Mg substituting for Zn in ZnTe (P6422) (1 in 12) was studied in PBEsol, where its substitutional energy equals -0.88 eV.